Calculated properties

According to a thermal average over PBEsol's bands (fitted to HSE06's), Mg2 N4 Si1 Sn1 (#121) has a m*h,cond (HSE06 bands) of 1.464 m_0.
At the a thermal average over PBEsol's bands (fitted to HSE06's, with spin-orbit coupling) level, Cl2 Zr1 (#194) shows a m*h,cond (HSE06 bands) of 0.643 m_0.
According to a thermal average over PBEsol's bands (fitted to HSE06's, with spin-orbit coupling), Al5 As3 Se3 (#25) has a m*h,cond (HSE06 bands) of 1.092 m_0.
At the a thermal average over PBEsol's bands (fitted to HSE06's, with spin-orbit coupling) level, Al3 Cu1 Sb2 Te2 (#115) shows a m*h,cond (HSE06 bands) of 0.489 m_0.
According to a thermal average over PBEsol's bands (fitted to HSE06's, with spin-orbit coupling), Cd4BeTe5 (I-4) has a m*h,cond (HSE06 bands) of 0.546 m_0.
According to a thermal average over PBEsol's bands (fitted to HSE06's, with spin-orbit coupling), Cd1 Mg1 P4 Sn2 (#82) has a m*h,cond (HSE06 bands) of 0.584 m_0.
At the a thermal average over PBEsol's bands (fitted to HSE06's, with spin-orbit coupling) level, AgZn2GaSe4 (I-42m) shows a m*h,cond (HSE06 bands) of 0.761 m_0.
At the a thermal average over PBEsol's bands (fitted to HSE06's, with spin-orbit coupling) level, zinc-blende BePo shows a m*h,cond (HSE06 bands) of 0.293 m_0.